cyclic C(CCH2)CHCH(O)CHCHCH adsorbed on the Mo(111) surface was studied in rev-vdW-DF2, where its shortest bond from adsorbate C to surface Mo equals 2.23 Å, its shortest bond from adsorbate O to surface Mo equals 2.13 Å, its longest C-C bond length within the adsorbate equals 1.50 Å and its C-O bond length within the adsorbate equals 1.47 Å.